compound	space group	case	method	remark	result
ZnCd$_3$SSe$_2$Te	P1	-	HSE06	-	calculated band gap 1.71 eV
Sc$_3$Al$_2$N$_5$	R-3m	(0001)-plane biaxial strain: +1%	r²SCAN	-	energy relative to the unstrained cell 3.529 meV/atom; mean in-plane stress, positive in tension 5.476 GPa
Ag$_2$WS$_4$	I-42m	+3% [100] uniaxial strain	rVV10	without LO-TO splitting	highest zone-center phonon frequency 427 cm⁻¹
MgZn$_3$Te$_2$SSe	Amm2	-	PBEsol	doubtful	static dielectric constant 10.3